Formula & Case & Method & Remark & Reactant adsorption energy (negative if bound) [eV] & Energy of the product state with respect to the non-interacting reactants [eV] \\
\hline
silicon (100) surface in the 2×1 reconstruction with one hydrogen atom at each end of every dimer & etch step (*Si)2(*SiH)Si(OCH3) + HF(g) → (*Si)2SiF(OCH3) + *SiH2 (HF breaking the Si-Si dimer bond), 1.18 nm² slab model & rev-vdW-DF2//r²SCAN+rVV10 & not checked against measurements & -0.47 & -1.36 \\